Relaxed structures from a DFT study of interstitial H near the interface of SiO2 on relaxed Si0.25Ge0.75(001)

They can include metastable forms and reference structures, such as a clean host or a free molecule. Learned potentials proposed many of the starting structures, and made any amorphous part.

A periodic cell (Ge70H5O72Si66, charge +1), relaxed in HSE06:
213
Lattice="11.2212 0 0 0 11.2212 0 0.0683 0.5976 30.4881" pbc="T T T"
O 10.544 5.525 0.064
O 11.161 0.323 0.342
O 5.415 9.284 0.443
Ge 6.685 1.167 0.483
Ge 1.659 7.434 0.475
O 3.6 11.09 0.458
Si 4.782 4.81 0.715
Si 1.002 1.48 0.804
Si 10.097 10.397 0.823
Si 9.664 4.46 0.919
Si 6.668 6.396 0.86
Si 2.783 0.371 1.82
Si 5.886 8.426 1.757
Ge 5.687 2.931 1.913
Ge 2.913 5.843 1.874
Ge 8.359 0.213 2.027
Ge 0.108 8.666 1.958
Ge 11.096 3.024 2.125
Ge 8.362 5.737 2.356
Ge 4.182 1.616 3.325
Ge 1.481 4.421 3.342
Ge 4.304 7.283 3.293
Ge 7.074 9.857 3.34
Ge 1.594 10.041 3.318
Ge 9.889 7.299 3.434
Ge 9.724 1.605 3.527
Ge 7.008 4.188 3.591
Ge 5.599 0.11 4.695
Ge 0.05 0.144 4.752
Si 2.846 3.017 4.76
Ge 0.05 5.798 4.783
Ge 5.581 5.759 4.793
Si 2.923 8.644 4.754
Si 8.49 8.625 4.834
Si 8.45 2.952 4.993
Ge 1.45 1.608 6.134
Ge 1.49 7.237 6.131
Ge 7.075 7.18 6.147
Ge 7.009 1.502 6.197
Si 4.187 4.375 6.175
Si 9.872 4.395 6.201
Si 4.244 9.991 6.158
Si 9.87 9.991 6.175
Ge 2.857 0.171 7.547
Ge 5.643 8.607 7.539
Ge 0.04 2.996 7.567
Ge 5.601 2.976 7.555
Ge 2.834 5.783 7.566
Ge 8.472 5.776 7.579
Ge 0.041 8.607 7.564
Ge 8.477 11.355 7.583
Ge 4.215 1.591 9.013
Ge 9.854 1.587 8.993
Ge 7.063 4.345 8.985
Ge 1.449 4.37 9.005
Ge 4.236 7.208 8.976
Ge 9.844 7.208 9.007
Ge 1.466 9.986 9.001
Ge 7.064 9.962 8.999
Si 2.853 3.006 10.398
Si 8.481 2.979 10.379
Ge 11.226 5.749 10.402
Ge 5.622 5.764 10.375
Si 2.868 8.596 10.389
Si 8.444 8.597 10.392
Ge 0.036 11.387 10.414
Ge 5.649 11.387 10.401
Si 9.817 9.97 11.733
Ge 1.474 1.621 11.798
Ge 7.094 1.609 11.784
Si 9.829 4.337 11.773
Si 4.223 4.377 11.761
Ge 1.463 7.166 11.754
Ge 7.04 7.191 11.768
Si 4.248 9.97 11.751
Ge 8.432 5.73 13.138
Ge 11.189 8.552 13.08
Ge 2.918 11.393 13.147
Ge 11.249 3.019 13.212
Ge 5.666 3.063 13.151
Ge 2.837 5.724 13.197
Ge 5.594 8.581 13.185
Ge 8.495 11.373 13.175
Ge 1.401 9.964 14.41
Ge 9.843 7.097 14.544
Ge 4.351 1.615 14.57
Ge 9.849 1.608 14.626
Ge 4.146 7.195 14.632
Ge 7.096 9.929 14.57
Ge 1.456 4.353 14.719
Ge 7.008 4.465 14.675
Si 8.517 8.534 15.921
Si 2.667 8.603 15.911
Ge 0.094 11.355 15.935
Si 2.893 2.879 16.029
Si 8.437 3.025 15.978
Ge 5.767 11.377 15.985
Ge 11.246 5.826 16.123
Ge 5.577 5.923 16.131
Ge 3.779 10.381 17.015
Si 2.053 0.87 17.105
Si 10.32 9.523 17.092
Si 0.836 7.843 17.247
Si 7.223 1.561 17.333
Si 4.275 4.297 17.366
Si 7.075 7.386 17.417
Ge 9.922 4.206 17.474
H 10.942 3.159 17.947
O 8.418 0.914 18.285
O 7.77 6.274 18.366
Si 5.55 2.67 18.528
O 3.315 5.078 18.488
O 6.501 8.537 18.452
H 3.982 10.024 18.485
O 9.898 9.958 18.625
O 1.866 0.821 18.762
O 4.367 1.609 18.948
O 1.019 7.71 18.894
Si 8.897 5.495 19.215
Si 9.012 11.088 19.364
O 0.913 5.225 19.637
Si 2.937 1.593 19.699
Si 2.401 4.629 19.746
O 2.294 3.05 19.843
O 9.957 6.595 19.779
O 6.205 3.178 19.918
Si 6.663 9.157 19.94
Si 0.336 6.702 19.96
O 7.717 10.372 20.024
O 9.97 0.612 20.461
O 8.158 4.815 20.494
O 5.219 9.691 20.477
Si 6.715 4.262 20.975
O 7.151 8.012 20.995
O 3.004 5.128 21.147
O 5.601 5.43 21.054
O 3.197 1 21.163
O 3.982 7.516 21.266
O 0.682 7.146 21.47
Si 4.235 5.982 21.695
Si 4.43 8.999 21.718
Si 10.573 11.464 21.926
O 3.139 9.837 22.185
O 10.084 9.948 22.16
O 0.96 11.465 22.168
O 6.865 3.497 22.379
Si 2.567 11.35 22.352
Si 6.939 8.006 22.6
O 5.542 8.795 22.907
O 9.917 1.224 23.025
Si 0.505 6.891 23.047
O 6.906 6.496 23.163
O 4.218 5.835 23.307
O 11.023 5.47 23.358
O 8.146 8.702 23.364
Si 9.674 9.136 23.476
O 10.736 7.969 23.7
O 3.101 0.651 23.792
O 1.918 6.986 23.813
Si 6.58 3.049 23.892
O 5.21 2.218 24.047
Si 9.338 1.942 24.342
O 7.731 2.016 24.346
O 9.889 3.435 24.369
Si 3.208 6.301 24.477
Si 10.146 4.981 24.618
Si 7.179 5.917 24.647
Si 4.095 1.373 24.845
O 6.565 4.419 24.783
O 8.778 5.812 24.836
O 9.694 10.044 24.776
O 2.811 5.007 25.346
O 3.934 7.376 25.44
O 9.798 1.199 25.71
O 3.22 2.432 25.687
O 6.535 6.971 25.717
O 4.754 11.57 25.933
O 10.994 5.146 25.983
Si 10.226 10.894 25.99
O 0.617 10.778 26.123
Si 3.235 3.868 26.39
Si 5.196 7.595 26.419
O 5.233 9.158 26.853
O 4.661 4.207 27.08
Si 4.514 10.579 27.2
O 9.576 10.268 27.344
O 2.91 10.419 27.383
Si 1.425 10.998 27.507
O 2.201 3.82 27.607
Si 10.771 5.069 27.56
O 5.02 6.74 27.791
O 1.317 1.341 27.861
O 9.234 5.512 27.919
O 10.979 3.568 28.157
Si 5.193 5.194 28.224
O 0.546 6.16 28.236
Si 1.203 2.849 28.394
O 6.756 4.803 28.437
O 0.634 10.144 28.649
O 5.048 11.154 28.642
Si 10.28 9.757 28.697
Si 8.124 5.318 29.042
O 10.204 8.148 28.969
Si 0.153 7.089 29.505
H 8.428 7.537 29.553
H 7.433 2.299 29.714
O 4.463 5.011 29.65
O 7.707 6.885 29.691
O 9.491 10.431 29.926
O 1.592 2.85 29.952
O 8.66 4.449 30.284
Si 5.112 11.326 30.276
H 2.721 9.03 30.375

A periodic cell (Ge70H5O72Si66, net moment 1 μB), relaxed in HSE06:
213
Lattice="11.2212 0 0 0 11.2212 0 0.0683 0.5976 30.4881" pbc="T T T"
O 10.54 5.621 0.073
O 11.092 0.329 0.352
O 3.512 11.169 0.437
Ge 6.624 1.182 0.501
Ge 1.634 7.414 0.458
O 5.275 9.346 0.587
Si 0.926 1.49 0.829
Si 9.61 4.527 0.84
Si 4.723 4.845 0.756
Si 10.059 10.363 0.813
Si 6.438 6.49 0.953
Si 2.713 0.387 1.834
Ge 5.626 2.95 1.923
Ge 2.827 5.824 1.894
Si 5.713 8.446 1.893
Ge 8.291 0.173 2.009
Ge 0.069 8.643 1.951
Ge 10.997 3.064 2.098
Ge 8.261 5.779 2.249
Ge 4.126 1.631 3.334
Ge 1.527 10.039 3.325
Ge 1.39 4.42 3.352
Ge 4.141 7.304 3.359
Ge 9.8 7.286 3.4
Ge 6.993 9.866 3.381
Ge 9.643 1.611 3.495
Ge 6.969 4.233 3.56
Ge 5.53 0.127 4.718
Ge 11.199 0.163 4.734
Si 2.78 3.029 4.763
Ge 5.51 5.781 4.771
Ge 11.18 5.804 4.781
Si 8.434 8.626 4.833
Si 2.797 8.655 4.816
Si 8.377 2.961 4.973
Ge 1.39 1.609 6.132
Ge 7.011 7.183 6.143
Ge 6.944 1.522 6.202
Si 4.135 4.39 6.169
Si 9.802 4.391 6.2
Ge 1.38 7.239 6.162
Si 4.173 9.998 6.174
Si 9.811 10 6.171
Ge 5.589 8.614 7.542
Ge 2.799 0.182 7.559
Ge 5.541 2.992 7.562
Ge 11.206 3.001 7.566
Ge 2.773 5.792 7.563
Ge 8.409 5.779 7.579
Ge 11.181 8.62 7.588
Ge 8.418 11.367 7.577
Ge 4.163 1.601 9.02
Ge 9.804 1.59 8.993
Ge 1.401 4.373 9.006
Ge 7.009 4.351 8.994
Ge 4.182 7.213 8.976
Ge 9.775 7.21 9.019
Ge 1.412 9.99 9.01
Ge 7.014 9.969 9
Si 2.808 3.016 10.407
Si 8.436 2.985 10.383
Ge 5.572 5.773 10.38
Ge 11.181 5.758 10.405
Si 2.823 8.603 10.394
Si 8.39 8.605 10.405
Ge 5.604 11.396 10.404
Ge 11.21 11.394 10.42
Si 9.776 9.975 11.742
Ge 1.434 1.625 11.802
Ge 7.056 1.613 11.791
Si 9.792 4.34 11.776
Si 4.184 4.383 11.771
Ge 1.425 7.17 11.761
Ge 6.992 7.196 11.776
Si 4.209 9.976 11.756
Ge 8.396 5.734 13.139
Ge 11.156 8.562 13.088
Ge 11.218 3.025 13.217
Ge 5.633 3.071 13.162
Ge 2.807 5.733 13.209
Ge 5.558 8.588 13.193
Ge 2.886 11.402 13.151
Ge 8.461 11.38 13.185
Ge 1.377 9.971 14.417
Ge 9.814 7.097 14.543
Ge 4.324 1.617 14.581
Ge 9.827 1.611 14.635
Ge 4.127 7.199 14.647
Ge 7.066 9.931 14.577
Ge 1.434 4.353 14.725
Ge 6.985 4.47 14.686
Si 8.495 8.536 15.921
Si 2.649 8.612 15.915
Ge 0.079 11.364 15.95
Si 2.874 2.886 16.044
Si 8.423 3.031 15.988
Ge 5.748 11.381 15.999
Ge 11.226 5.829 16.118
Ge 5.567 5.933 16.152
Ge 3.76 10.385 17.034
Si 2.038 0.88 17.128
Si 10.306 9.516 17.081
Si 0.823 7.841 17.238
Si 7.224 1.556 17.342
Si 4.275 4.296 17.377
Si 7.079 7.392 17.442
Ge 9.917 4.21 17.479
H 10.946 3.165 17.942
O 8.431 0.908 18.283
O 7.791 6.286 18.387
Si 5.557 2.669 18.535
O 3.332 5.07 18.515
O 6.52 8.542 18.487
H 3.966 10.018 18.503
O 9.883 9.929 18.62
O 1.863 0.842 18.788
O 1.018 7.709 18.884
O 4.37 1.613 18.954
Si 8.916 5.498 19.232
Si 9.031 11.082 19.361
Si 2.949 1.596 19.723
O 0.94 5.232 19.668
Si 2.425 4.634 19.783
O 9.979 6.586 19.813
O 2.318 3.055 19.897
O 6.21 3.183 19.924
Si 0.36 6.712 19.974
Si 6.695 9.165 19.974
O 7.736 10.392 20.047
O 10.027 0.591 20.432
O 8.178 4.801 20.502
O 5.253 9.692 20.515
Si 6.736 4.252 20.99
O 7.206 8.03 21.027
O 5.635 5.431 21.073
O 3.232 0.984 21.174
O 3.036 5.147 21.174
O 4.034 7.52 21.323
O 0.741 7.193 21.464
Si 4.278 5.98 21.734
Si 4.483 9.003 21.77
Si 10.62 11.441 21.903
O 10.129 9.924 22.136
O 3.195 9.841 22.239
O 1.003 11.447 22.176
O 6.882 3.474 22.384
Si 2.611 11.352 22.383
Si 7.006 8.014 22.637
O 5.611 8.808 22.945
O 9.941 1.206 22.975
Si 0.591 6.919 23.045
O 6.971 6.499 23.181
O 11.118 5.489 23.316
O 4.272 5.805 23.34
O 8.218 8.706 23.403
Si 9.748 9.146 23.485
O 10.818 7.986 23.714
O 3.141 0.678 23.812
O 2.006 7.019 23.806
Si 6.638 3.038 23.912
O 5.266 2.219 24.092
O 9.895 3.456 24.211
Si 9.39 1.95 24.289
O 7.783 1.984 24.334
Si 3.277 6.323 24.508
Si 10.234 4.968 24.563
Si 7.282 5.916 24.664
O 6.679 4.411 24.79
O 8.89 5.836 24.804
O 9.809 10.094 24.755
Si 4.127 1.396 24.884
O 2.838 5.061 25.398
O 4.042 7.4 25.433
O 9.912 1.256 25.657
O 3.249 2.488 25.674
O 6.634 6.96 25.734
O 11.134 5.013 25.899
Si 10.329 10.953 25.973
O 4.757 11.59 25.985
O 0.715 10.836 26.128
Si 3.287 3.906 26.419
Si 5.298 7.594 26.438
O 5.357 9.168 26.843
O 4.716 4.24 27.075
Si 4.567 10.541 27.223
O 9.664 10.347 27.321
O 2.974 10.261 27.351
Si 10.823 4.864 27.468
Si 1.547 10.966 27.513
O 2.303 3.83 27.675
O 9.249 5.135 27.663
O 5.073 6.745 27.796
O 1.635 1.298 27.891
O 11.087 3.36 28.03
O 0.505 5.978 28.239
Si 5.24 5.203 28.259
Si 1.335 2.787 28.406
O 6.763 4.72 28.446
Si 10.36 9.76 28.653
O 0.701 10.196 28.662
O 5.027 11.118 28.687
O 10.365 8.136 28.75
Si 8.189 5.305 28.858
H 8.727 7.464 28.998
O 7.96 6.888 29.129
Si 0.19 7.035 29.427
H 7.38 2.328 29.744
O 4.462 5.05 29.668
O 9.535 10.339 29.903
O 1.576 2.838 29.989
O 8.731 4.478 30.154
Si 5.042 11.344 30.322
H 2.732 9.011 30.42

A periodic cell (Ge70H5O72Si66, charge -1), relaxed in HSE06:
213
Lattice="11.2212 0 0 0 11.2212 0 0.0683 0.5976 30.4881" pbc="T T T"
O 10.778 5.278 0.101
O 11.179 0.204 0.295
Ge 6.705 1.1 0.497
Ge 1.747 7.307 0.469
O 5.391 9.236 0.456
O 3.6 11.053 0.491
Si 10.081 10.252 0.638
Si 4.819 4.757 0.746
Si 6.694 6.32 0.743
Si 0.966 1.389 0.787
Si 9.675 4.389 0.871
Si 5.889 8.311 1.714
Si 2.759 0.321 1.833
Ge 5.705 2.862 1.922
Ge 2.94 5.739 1.903
Ge 0.123 8.571 1.853
Ge 8.402 0.077 1.964
Ge 11.041 2.914 2.12
Ge 8.372 5.7 2.291
Ge 4.186 1.557 3.326
Ge 1.462 4.319 3.315
Ge 4.317 7.206 3.295
Ge 7.078 9.763 3.296
Ge 1.564 9.947 3.28
Ge 9.906 7.239 3.38
Ge 9.705 1.483 3.515
Ge 7.057 4.141 3.558
Ge 0.047 5.728 4.746
Si 2.92 8.574 4.727
Ge 0.056 11.282 4.739
Ge 5.609 11.251 4.664
Si 2.845 2.954 4.755
Ge 5.611 5.693 4.775
Si 8.508 8.557 4.801
Si 8.456 2.874 4.971
Ge 1.452 1.537 6.121
Ge 7.094 7.12 6.129
Ge 1.488 7.167 6.104
Si 4.245 9.924 6.135
Ge 7.006 1.437 6.176
Si 4.201 4.319 6.156
Si 9.879 4.327 6.178
Si 9.873 9.922 6.163
Ge 5.606 2.916 7.541
Ge 2.845 5.731 7.547
Ge 0.047 8.541 7.548
Ge 5.655 8.55 7.519
Ge 2.869 11.332 7.533
Ge 0.051 2.939 7.553
Ge 8.486 5.716 7.564
Ge 8.482 11.299 7.565
Ge 4.219 1.542 9.004
Ge 9.856 1.538 8.978
Ge 1.459 4.321 8.991
Ge 7.068 4.294 8.971
Ge 4.242 7.162 8.962
Ge 9.85 7.154 8.999
Ge 1.471 9.93 8.986
Ge 7.069 9.914 8.987
Si 8.489 2.936 10.371
Si 2.864 2.965 10.394
Ge 5.63 5.721 10.363
Ge 11.239 5.704 10.396
Si 2.877 8.553 10.381
Si 8.453 8.555 10.385
Ge 0.043 11.341 10.4
Ge 5.658 11.345 10.393
Si 4.254 9.936 11.745
Si 9.824 9.933 11.732
Ge 1.477 1.582 11.787
Ge 7.101 1.573 11.781
Si 4.232 4.343 11.76
Si 9.835 4.298 11.766
Ge 1.472 7.129 11.751
Ge 7.044 7.155 11.76
Ge 8.441 5.699 13.131
Ge 11.201 8.521 13.083
Ge 2.927 11.365 13.141
Ge 0.036 2.986 13.207
Ge 5.68 3.037 13.154
Ge 2.851 5.698 13.201
Ge 5.602 8.553 13.18
Ge 8.505 11.344 13.177
Ge 1.411 9.942 14.413
Ge 9.848 7.065 14.545
Ge 4.354 1.595 14.568
Ge 9.855 1.589 14.632
Ge 4.157 7.18 14.639
Ge 7.097 9.906 14.571
Ge 1.461 4.33 14.716
Ge 7.016 4.453 14.683
Si 8.519 8.507 15.916
Si 2.678 8.591 15.921
Ge 0.11 11.34 15.94
Si 2.903 2.871 16.031
Si 8.453 3.021 15.987
Ge 5.771 11.364 15.989
Ge 0.038 5.806 16.132
Ge 5.591 5.924 16.15
Ge 3.784 10.373 17.033
Si 2.063 0.871 17.117
Si 10.327 9.495 17.069
Si 7.225 1.558 17.326
Si 0.847 7.829 17.254
Si 4.271 4.306 17.375
Ge 9.941 4.196 17.5
Si 7.101 7.378 17.455
H 10.966 3.15 17.967
O 8.442 0.898 18.239
O 7.8 6.247 18.377
Si 5.561 2.69 18.532
O 3.308 5.091 18.495
O 6.562 8.519 18.517
H 3.995 10.015 18.503
O 9.879 9.908 18.598
O 1.875 0.857 18.772
O 1.023 7.733 18.904
O 4.375 1.641 18.969
Si 8.931 5.495 19.25
Si 9.046 11.084 19.328
Si 2.941 1.63 19.716
O 0.949 5.293 19.747
Si 2.429 4.67 19.793
O 9.975 6.613 19.8
O 2.297 3.088 19.867
O 6.227 3.24 19.896
Si 0.347 6.772 20.022
Si 6.721 9.175 19.995
O 7.746 10.418 20.025
O 10.068 0.611 20.349
O 8.19 4.821 20.529
O 5.267 9.698 20.504
Si 6.735 4.284 21
O 5.648 5.473 21.099
O 7.245 8.085 21.085
O 3.202 1.025 21.168
O 3.076 5.155 21.172
O 4.052 7.544 21.358
O 0.651 7.32 21.505
Si 4.288 6.006 21.775
Si 4.493 9.039 21.776
Si 10.597 11.565 21.869
O 0.978 11.442 22.148
O 3.184 9.868 22.197
O 9.939 10.146 22.228
O 6.83 3.486 22.378
Si 2.586 11.371 22.368
Si 7.014 8.078 22.695
O 9.997 1.507 22.794
O 5.618 8.895 22.957
Si 0.527 7.153 23.115
O 6.898 6.561 23.222
O 4.224 5.83 23.379
O 10.974 5.793 23.454
O 8.233 8.708 23.499
Si 9.682 9.376 23.618
O 3.139 0.69 23.782
O 1.983 7.1 23.79
O 10.905 8.345 23.783
Si 6.628 3.058 23.918
O 9.694 3.738 24.021
O 5.269 2.222 24.116
Si 9.42 2.173 24.145
O 7.814 2.025 24.28
Si 3.189 6.335 24.528
Si 10.088 5.152 24.634
Si 7.172 5.979 24.716
O 6.649 4.44 24.787
Si 4.103 1.402 24.878
O 9.599 10.369 24.85
O 8.763 6.014 24.95
O 2.713 5.051 25.372
O 10.129 1.591 25.455
O 3.904 7.391 25.505
O 3.197 2.489 25.634
O 6.472 6.987 25.771
O 10.913 5.014 26.001
O 0.692 10.925 25.959
Si 10.316 11.285 25.976
O 4.719 11.594 25.975
Si 3.166 3.893 26.402
Si 5.155 7.606 26.505
O 5.199 9.173 26.894
O 4.594 4.25 27.065
Si 4.459 10.586 27.236
O 2.869 10.408 27.383
O 9.756 11.065 27.435
H 9.284 8.829 27.465
Si 1.341 10.926 27.452
O 2.146 3.747 27.612
Si 10.709 5.042 27.602
O 1.268 1.258 27.935
O 9.199 5.533 27.948
O 4.981 6.731 27.855
O 10.935 3.539 28.198
Si 5.207 5.169 28.238
O 0.519 6.142 28.202
O 6.763 4.736 28.334
Si 1.141 2.781 28.411
Si 10.074 9.626 28.438
O 0.531 9.902 28.39
O 5.007 11.156 28.671
Si 8.047 5.394 29.061
O 10.33 8.141 29.345
Si 0.187 7.01 29.553
H 7.432 2.268 29.734
O 4.51 4.941 29.676
O 7.501 6.782 29.738
O 9.411 10.372 29.787
O 1.56 2.807 29.971
O 8.647 4.442 30.248
Si 5.107 11.285 30.301
H 2.833 8.935 30.466

A periodic cell (Ge70H5O72Si66, charge -1), relaxed in HSE06:
213
Lattice="11.2212 0 0 0 11.2212 0 0.0683 0.5976 30.4881" pbc="T T T"
O 10.432 5.827 0.198
O 3.465 0.01 0.422
O 11.071 0.342 0.36
Ge 1.639 7.359 0.447
Ge 6.604 1.185 0.523
Si 6.505 6.599 0.62
O 5.169 9.39 0.689
Si 4.78 4.946 0.76
Si 10.06 10.349 0.813
Si 0.89 1.514 0.852
Si 9.527 4.638 0.859
Si 2.686 0.407 1.845
Ge 5.604 2.987 1.908
Ge 2.833 5.801 1.909
Si 5.711 8.358 1.864
Ge 0.067 8.618 1.939
Ge 8.271 0.143 2.009
Ge 10.941 3.118 2.069
Ge 8.1 5.846 2.221
Ge 4.121 1.645 3.327
Ge 1.514 10.028 3.319
Ge 1.364 4.419 3.35
Ge 4.125 7.307 3.364
Ge 9.755 7.261 3.367
Ge 6.964 9.818 3.362
Ge 9.621 1.618 3.471
Ge 6.947 4.238 3.562
Ge 5.517 0.111 4.695
Ge 11.178 0.163 4.714
Si 2.76 3.027 4.761
Ge 5.477 5.773 4.768
Ge 11.144 5.8 4.769
Si 2.778 8.648 4.819
Si 8.426 8.62 4.824
Si 8.355 2.957 4.964
Ge 1.372 1.602 6.124
Ge 6.992 7.175 6.13
Ge 6.924 1.513 6.189
Si 4.111 4.389 6.172
Si 9.781 4.383 6.196
Ge 1.348 7.237 6.154
Si 4.155 9.996 6.168
Si 9.793 10 6.162
Ge 5.575 8.61 7.533
Ge 2.783 0.179 7.556
Ge 5.523 2.986 7.555
Ge 11.189 2.997 7.561
Ge 2.746 5.793 7.559
Ge 8.388 5.774 7.574
Ge 11.158 8.621 7.585
Ge 8.399 11.364 7.57
Ge 4.147 1.6 9.019
Ge 9.786 1.587 8.989
Ge 6.991 4.346 8.991
Ge 1.383 4.37 9.005
Ge 4.164 7.212 8.97
Ge 9.754 7.208 9.016
Ge 1.397 9.985 9.007
Ge 6.999 9.964 8.996
Si 2.795 3.016 10.409
Si 8.421 2.984 10.383
Ge 5.555 5.77 10.377
Ge 11.164 5.757 10.403
Si 2.81 8.602 10.395
Si 8.373 8.603 10.406
Ge 5.59 11.394 10.402
Ge 11.194 11.392 10.417
Si 9.762 9.973 11.743
Ge 1.42 1.623 11.801
Ge 7.042 1.611 11.792
Si 9.778 4.339 11.777
Si 4.17 4.383 11.775
Ge 1.411 7.169 11.762
Ge 6.976 7.193 11.777
Si 4.197 9.975 11.758
Ge 8.384 5.735 13.14
Ge 11.146 8.563 13.093
Ge 11.207 3.024 13.218
Ge 5.622 3.071 13.166
Ge 2.796 5.734 13.214
Ge 5.545 8.588 13.197
Ge 2.875 11.403 13.153
Ge 8.45 11.38 13.188
Ge 1.369 9.972 14.424
Ge 9.802 7.097 14.547
Ge 4.314 1.617 14.587
Ge 9.819 1.61 14.638
Ge 7.055 9.93 14.584
Ge 1.423 4.351 14.728
Ge 6.975 4.472 14.691
Ge 4.118 7.199 14.655
Si 8.487 8.537 15.93
Si 2.642 8.613 15.925
Si 8.416 3.033 15.99
Ge 0.075 11.367 15.961
Ge 5.742 11.384 16.009
Si 2.865 2.888 16.052
Ge 11.218 5.831 16.122
Ge 5.565 5.94 16.162
Ge 3.754 10.386 17.046
Si 2.034 0.884 17.145
Si 10.302 9.514 17.086
Si 0.816 7.84 17.248
Si 7.226 1.558 17.35
Si 4.274 4.296 17.378
Ge 9.912 4.211 17.481
Si 7.079 7.398 17.463
H 10.94 3.166 17.948
O 8.442 0.917 18.288
O 7.794 6.291 18.404
Si 5.557 2.673 18.538
O 3.345 5.07 18.53
O 6.532 8.546 18.52
H 3.961 10.016 18.515
O 9.877 9.924 18.627
O 1.865 0.853 18.808
O 1.015 7.704 18.895
O 4.377 1.61 18.964
Si 8.918 5.492 19.242
Si 9.042 11.09 19.365
Si 2.96 1.598 19.74
O 0.953 5.226 19.682
Si 2.443 4.639 19.802
O 9.986 6.573 19.829
O 2.34 3.06 19.927
O 6.189 3.212 19.927
Si 0.366 6.704 19.988
Si 6.713 9.18 20.001
O 7.743 10.417 20.06
O 10.053 0.591 20.427
O 8.181 4.794 20.512
O 5.272 9.704 20.547
Si 6.733 4.262 21.002
O 5.652 5.459 21.098
O 7.245 8.062 21.062
O 3.249 0.985 21.189
O 3.054 5.164 21.188
O 4.044 7.538 21.349
O 0.75 7.178 21.479
Si 4.291 5.999 21.759
Si 4.504 9.016 21.805
Si 10.638 11.443 21.903
O 10.151 9.924 22.133
O 1.02 11.455 22.188
O 3.221 9.859 22.279
O 6.866 3.47 22.386
Si 2.628 11.368 22.41
Si 7.043 8.041 22.672
O 9.945 1.209 22.961
O 5.633 8.812 22.974
Si 0.615 6.922 23.066
O 7.038 6.518 23.194
O 11.18 5.485 23.374
O 4.285 5.822 23.364
O 8.234 8.768 23.448
Si 9.78 9.168 23.502
O 10.815 7.975 23.71
O 3.146 0.711 23.835
O 2.035 7.071 23.81
Si 6.648 3.046 23.924
O 5.271 2.24 24.126
O 9.862 3.475 24.154
O 7.783 1.971 24.319
Si 9.391 1.961 24.27
Si 3.295 6.365 24.531
Si 10.261 4.953 24.593
Si 7.329 5.929 24.683
O 6.726 4.422 24.789
O 8.938 5.858 24.837
O 9.931 10.124 24.754
Si 4.122 1.432 24.921
O 2.818 5.119 25.422
O 4.073 7.439 25.442
O 9.928 1.289 25.639
O 3.243 2.55 25.671
O 6.653 6.972 25.726
O 11.149 4.903 25.936
Si 10.392 11.006 25.985
O 4.735 11.628 26.03
O 0.778 10.955 26.164
Si 3.279 3.959 26.439
Si 5.336 7.619 26.452
O 5.421 9.199 26.828
O 4.706 4.305 27.079
Si 4.587 10.535 27.246
O 3.006 10.17 27.331
O 9.722 10.377 27.314
O 9.142 4.612 27.526
Si 10.748 4.605 27.473
Si 1.634 10.972 27.543
O 2.31 3.866 27.707
O 5.085 6.783 27.804
O 1.91 1.272 27.962
O 11.159 3.116 27.969
Si 5.216 5.244 28.302
Si 1.438 2.734 28.435
O 0.235 5.761 28.374
O 6.71 4.699 28.502
O 8.151 6.811 28.512
H 8.947 7.355 28.486
O 10.479 8.141 28.636
Si 10.416 9.766 28.641
Si 8.203 5.217 28.698
O 0.742 10.251 28.679
O 5.009 11.101 28.721
Si 0.138 6.984 29.444
O 4.409 5.1 29.689
H 7.374 2.315 29.763
O 9.574 10.298 29.895
O 1.587 2.847 30.02
O 8.783 4.586 30.082
H 2.738 8.942 30.379
Si 5.003 11.355 30.362
